We ran DFT-PBEsol on Mn4GeS8 (space group F-43m) and found that its magnetic moment is 0.30 μB per atom.
When a (1 0 0) slab of RuGdSi (space group P4/nmm) (4.2 Å film) is calculated with DFT (r2SCAN), the magnetic moment is 2.52 μB per atom.
When a (001) surface slab of Ni4Rh3 (about 12 Å thick ({100} on the underlying cubic axes)) is calculated with DFT (LDA), the magnetic moment is 0.33 μB per atom.
When a (001) film of BaSr (about 10 Å thick, with Eu for the outermost Sr) is calculated with PBEsol+SOC, the magnetic moment is 1.83 μB per atom.